First-principles data

compound  space group  system  functional  remark  result  lab value
reaction Ta(N(CH3)2)* + H* → Ta* + HN(CH3)2* on Al-terminated Al3Ta(110)  -  -  rev-vdW-DF2  the saddle is only one stage's, and another may be higher; DFT didn't follow the whole path  tantalum-nitrogen distance in the activated complex (bond being broken) 2.94 Å; N-H separation at the saddle point for the nascent bond 1.03 Å; ν_imag of the transition state (magnitude, slab frozen) 93 1/cm; Q_ads^TS (Bader, net) -0.55 e; zero-point energy correction to the forward activation energy 0.17 eV  -
gas-phase dissociative ionization e⁻ + Mn(MeCp) → Mn⁺ + MeCp + 2 e⁻  -  -  ωB97M-V//ωB97X-D3(BJ)  not checked against measurements  thermochemical threshold at 0 K 9.63 eV  -
gaseous Hf(CF3)Cl3  -  name: trichloro(trifluoromethyl)hafnium  ωB97M-V//ωB97X-D3(BJ)  -  F 2p contribution to the hole orbital after ionisation without geometry relaxation 40 %; C 2p contribution to the hole orbital after ionisation without geometry relaxation 22 %; Hf 5d contribution to the hole orbital after ionisation without geometry relaxation 15 %; C 2s contribution to the hole orbital after ionisation without geometry relaxation 10 %; hole-orbital weight outside the occupied free-atom shells (vertical ionization) 5 %; root-mean-square (RMS) radius of the orbital from which the electron is removed in vertical ionization 1.6 Å  -
4H-SiC(0001), with one H on each top Si atom  -  etch step (*C)3SiH + O(g) → (*C)3Si• + OH(g) (O• taking H), 0.98 nm² cell  RPBE//r²SCAN+rVV10  not checked against measurements; on the hexagonally stacked one of this polytype's two terraces; other bonds change too  reaction energy from separated reactants to separated products -0.87 eV; final-state energy relative to the separated reactants (products still adsorbed) -2.34 eV; E_des of the gaseous product 1.47 eV  -
reaction 10/13 Al3Ta(s) + Ta(CH3)3Cl2(g) → 0.4103 Al4C3(s) + 23/13 TaC(s) + 1/3 [AlCl3]2(g) + 9/2 H2(g)  -  -  optB88-vdW//rev-vdW-DF2  this method missed its lab check, putting depositions too far uphill  electronic energy change of the reaction, ΔE -2.36 eV; Gibbs reaction energy at 200 °C, all gases at 1 bar each -4.95 eV; Gibbs reaction energy at 300 °C, all gases at 1 bar each -5.32 eV; Gibbs reaction energy at 400 °C, all gases at 1 bar each -5.69 eV  -
hexagonal SrGa2  P6/mmm, #191  -  DFT-PBEsol  -  a 4.294 Å; c-axis lattice parameter 4.696 Å  a = 4.344, c = 4.732 Å (AlB2 type)
amorphous In-Ga-Zn oxide (In:Ga:Zn = 3:1:1)  -  O atom (neighbours Zn at 1.85 Å (which has 4 O), Zn at 1.93 Å (4 O), In at 2.12 Å (6 O); 2.59 Å from the defect) at interstitial H (charge 0; as H on metal; nearest metals Zn at 1.7 Å, In at 1.9 Å, In at 3.4 Å, In at 3.5 Å and Zn at 3.6 Å)  HSE06 on r²SCAN geometries  a learned potential made the glass; the structure isn't a minimum in HSE06; this form is never the stable one in HSE06  isotropic ¹⁷O hyperfine constant a_iso -25.7 MHz; ¹⁷O hyperfine principal value (smallest in magnitude) -2.4 MHz; principal ¹⁷O HFCC (middle in magnitude) -2.7 MHz; largest-magnitude principal value of the ¹⁷O hyperfine tensor -72.1 MHz  -
free-standing (001) slab of polar orthorhombic (Pca21) HfO2 with 6 cation layers  -  [001] polar axis, 1×2 in-plane cell, 3 F⁻ per 52 Å² cell added to the positive side, each paired with one F replacing O on the negative side  r²SCAN+rVV10  not checked against measurements; it may have no barrier to the lower form; only metastable  average M–F_2c bond length on the positive polar face 2.16 Å; average Bader charge of 2-fold coordinated F on the positive polar surface -0.76 e; average M–O_2c bond length on the positive polar face 1.97 Å; average Bader charge of 2-fold coordinated O on the positive polar surface -1.24 e; average M–O_3c bond length on the positive polar face 2.05 Å; average Bader charge of 3-fold coordinated O on the positive polar surface -1.28 e  -
gas-phase ligand exchange SiH3N(CH3)2 + AlH(CH3)2 → SiH4 + Al(N(CH3)2)(CH3)2  -  -  PBE0-D3(BJ)//ωB97X-D3(BJ)  not checked against measurements; the saddle lies below the separated products  activation enthalpy at 298 K relative to the separated reactants on the singlet surface -55.4 kJ mol⁻¹  -
gas-phase reaction ScH3 + H2O → ScH2(OH) + H2  -  -  ωB97M-V//PBE0-D3(BJ)  not checked against measurements; the reactants first form a complex; the barrier from the reactants' complex may be much higher  ΔH‡ (298 K), one step, relative to separated reactants -102.1 kJ mol⁻¹; Gibbs free energy of activation at 298 K and 1 bar (one step, relative to separated reactants) -63 kJ mol⁻¹; Gibbs free energy of activation at 500 K and 1 bar (one step, relative to separated reactants) -36 kJ mol⁻¹; Gibbs free energy of activation at 700 K and 1 bar (one step, relative to separated reactants) -10 kJ mol⁻¹  -
CH3F_ads → CH3_ads + F_ads on silicon-terminated Mo3Si(110)  -  -  optB88-vdW//rev-vdW-DF2  the same calculation in rev-vdW-DF2 missed its lab check; a structure isn't fully relaxed  E_a from the adsorbed reactant 0.83 eV; E_a,app (from the gas-phase reactant) 0.48 eV  -
α-cristobalite SiO2(101) with 4.9 single Si-OH groups per nm²  -  reaction O-MoOCl3* + NH3 → O-MoOCl2(NH2)* + HCl (co-reactant's ligand exchange; following O-H* + MoOCl4 → O-MoOCl3* + HCl; the grafted Mo is bonded to one O of the surface), 1.63 nm² surface cell  r²SCAN+rVV10  -  ZPE shift of the initial-state adsorption energy (before reaction) 0.13 eV; difference in zero-point energy between the separated products and the separated reactants (products minus reactants) -0.10 eV  -